Calculated properties

* ScInN2 (R-3m), +2.4% biaxial strain in the (0001) plane, other dimensions held: WC strain energy E_s 19.93 meV atom⁻¹, average in-plane stress (σ_xx + σ_yy)/2 (tensile > 0) 10.48 GPa
* CoRu3 (P-6m2, hexagonal), -2% biaxial strain in the (0001) plane: PET-OMat-S (machine-learned potential) strain energy E_s 19.64 meV atom⁻¹, average in-plane stress (σ_xx + σ_yy)/2 (tensile > 0) -12.59 GPa
* Sn4Cu9Ag3 (Pm, monoclinic), +4.5% uniaxial strain along [001]: GGA-PBE cell volume per atom 16 Å³ per atom
* ordered Cd0.5Zn0.5S (R3m, rhombohedral): PET-MAD-S 1.6 (machine-learned potential) cell volume per atom 22 Å³ per atom